Calculated properties

Q: What does G₀W₀@r²SCAN give for IrBi2 [Pnnm] (start: r²SCAN)?
A: The τe at 2 eV (G₀W₀) is 11.4 fs, the G0W0 electron inelastic mean free path at 2 eV is 7.6 nm, the hot-hole lifetime at 2 eV (G0W0) is 6.8 fs, the inelastic mean free path (IMFP) of 2 eV holes from G₀W₀ is 1.5 nm and the G0W0 electron inelastic mean free path at 5 eV is 1.6 nm.

Task: estimate the r²SCANh result for CaHgSi2P4 [I-4].
Answer: static relative permittivity 17.0

Q: What does PBEsol give for chalcopyrite ZnSiAs2 [I-42d] (temperature: 300, grain: 20)?
A: The c-axis lattice thermal conductivity at 300 K (BTE, PBEsol) is 17.44 W/(m K).
Measurements on it find a thermal conductivity of 14 W/(m K) (298 K).

Task: estimate the Boltzmann equation in r²SCAN+rVV10 result for Mg4Te3S [P-4m2].
Answer: ratio of maximum to minimum directional lattice thermal conductivity at 300 K from the Boltzmann transport equation with the r2SCAN functional 1.41, lowest directional κL at 300 K (r2SCAN, phonon BTE) 6.19 W/(m K), r2SCAN+vdW average phonon linewidth-to-frequency ratio at 300 K 0.9 % and isotropic average of the lattice thermal conductivity tensor at 300 K (Boltzmann transport, r2SCAN meta-GGA) 7.90 W/(m K)

Task: estimate the r2SCAN result for NaYW2O8 [I-4].
Answer: shear modulus G 36 GPa and elastic modulus 95 GPa

Task: estimate the r²SCAN+rVV10 result for the Sc2TlC(0001) surface [P6_3/mmc].
Answer: surface energy per unit area 1.51 J/m2

Q: What does AMSET without the carriers' screening of phonons (r²SCAN's bands fitted to HSE06's, with spin-orbit coupling) give for olivine-type Mg2SiS4?
A: The polar optical phonon (POP) fraction of intrinsic electron scattering at 600 K is 97 %, the thermoelectric power factor (PF) anisotropy ratio, best/worst axis, with electron doping optimised for the best axis (AMSET, T = 600 K) is 3.1, the maximum n-type power factor along the best axis at 600 K (AMSET) is 4.7 μW/(cm K²), the electrical conductivity σ calculated with AMSET for 10¹⁹ cm⁻³ electron doping at 600 K is 21 S/cm and the AMSET carrier mobility at an n-type doping level of 10¹⁹ cm⁻³ and T = 600 K is 13 cm²/Vs.

Task: estimate the Boltzmann equation in r²SCAN+U result for La2NiTiO6 [P21/c] (remark: without scattering by spins).
Answer: ratio of κph along the most conductive direction to that along the least conductive (300 K, Boltzmann equation, r²SCAN+U) 1.20, r2SCAN+U phonon thermal conductivity at 300 K in the direction of poorest heat conduction 3.75 W/(m K) and r2SCAN+U BTE lattice thermal conductivity κ_lat at 300 K, averaged over x, y and z 4.21 W/(m K)